Calculated properties

formula & system & functional & remark & result \\
\hline
the reaction CH3CH2CH2* → CH3CHCH2* + H* on Ru(0001) & - & RPBE//rev-vdW-DF2 & not checked against measurements & reaction energy at infinite separation of the adsorbed species -0.39 eV \\
clean tungsten (110) surface & reaction MoOF4 → MoF4* + O* at a full inhibitor layer of acetic acid (bound by AcOH → C2H3O2* + ½ H2; 7.4 per nm²), surface cell area 1.48 nm² & optB88-vdW//r²SCAN+rVV10 & not checked against measurements; the inhibitors move aside, over an unknown barrier & E(adsorbed products) − E(separated reactants) -0.80 eV \\